DFT results

According to optB86b-vdW on r2SCAN geometries, Hf incorporated on the Ta sublattice in hexagonal Ta2AlC in #194 (remark: not checked against measurements) has a heat of solution of hafnium (references: bulk Hf and bulk Ta) of -0.46 eV.

At the r2SCAN on r2SCAN+rVV10 geometries level, one Kr atom in amorphous phase of LaAlO3 (at one cell's bottleneck, in a ring of 1 Al, 4 La and 5 O atoms, centred 1.32 Å from the nearest atom of the undisturbed glass, closest contact Kr to O 2.73 Å) (remark: not checked against measurements; a learned potential made the glass; bonds of the glass change; a lower path may be missing) shows an E_TS − E_gas for permeation (TS: highest point of the easiest path through the glass, gas: free-gas reference state) of 5.17 eV.

At the HISS level, B replacing Si near the interface of HfO2 on Si(001) (8.6 Å into the Si from interface 1, the upper (001) face of Si against HfO2) (remark: one site in one model; shallow levels aren't counted) shows a Fermi-level-independent charge state within the band gap of Si of -1 e.

According to LDA on r2SCAN+rVV10 geometries, a wurtzite-type Al0.67Sc0.33N(0001) capacitor with Ti-terminated TiN(111) electrodes at zero bias (8 cation planes thick, ordered alloy with zigzag chains of the rarer cation, rock-salt TiN strained to fit the film, abrupt single-domain model, with Mo in place of the metal of the electrode's first plane at its top interface, polarized away from the top interface) (remark: the same calculation in HSE06 missed its lab check; the electrode is strained by up to 5.6%; an electrode reconstructed) has an n-type SBH (polarization away from the interface) of 0.64 eV, an n-type Schottky barrier with polarisation pointing towards the interface of 1.36 eV, a Schottky barrier for holes Φ_Bp (P away from the contact) of 2.19 eV and a Φ_p (P pointing toward the interface) of 1.47 eV.

According to hybrid DFT (HSE06), O-deficient site (V_O) with 2 H added, close to the a-La2O3/a-HfO2 interface (0.5 Å into the amorphous HfO2 from interface 1) (remark: one site in one model; the glass itself may hold the carrier; this method missed its lab check) has a (0/-2) charge transition level above the VBM of amorphous La2O3 of 4.27 eV.

At the RPBE + harmonic transition-state theory on rescaled rev-vdW-DF2 geometries and vibrations level, outward migration of oxygen at the Ni/Si-terminated (010) surface of NiSi (axes b < a < c, 1.7 O atoms/nm², from its most stable site 2.15 to 4.3 Å deep to that up to 2.15 Å deep) (remark: not checked against measurements; metastable, as a structure with a displaced host atom lies lower; rough, as the saddle is mainly a motion of other atoms; the saddle leads to a state with a displaced host atom) shows a log₁₀ rate constant (s⁻¹) at 200 °C of 11.8, a log₁₀ rate constant (s⁻¹) at 300 °C of 12.0 and a log₁₀ rate constant (s⁻¹) at 400 °C of 12.1.

According to LAK on r2SCAN geometries, an O atom (bonded to 1 In and 3 Zn; 3.56 Å from the defect) at an O vacancy (charge 0; the missing O was bonded to 2 In and 2 Zn; nearest metals In at 1.7 Å, Zn at 2.1 Å, Zn at 2.4 Å, In at 2.6 Å and Zn at 3.2 Å) in amorphous In-Zn oxide (In:Zn = 1:2) (remark: such values missed their lab check; a learned potential made the glass; it may ionize in a larger cell) has a C_Q (e²qQ/h) of ¹⁷O of -2.03 MHz.

At the optB86b-vdW level, monolayer BN on a polar monolayer of α-In2Se3-type In2Te3 (√3×√3 on 1×1 cells, rotated by 30°, the polar layer strained to fit, the polar layer's dipole away from BN, which lies on its sixfold side) (remark: not checked against measurements; sensitive to the choice of valence shells) shows an energy per unit area required to separate the layers of 17.04 meV/Å^2 and an interlayer spacing d (between the facing atomic planes) of 3.550 Å.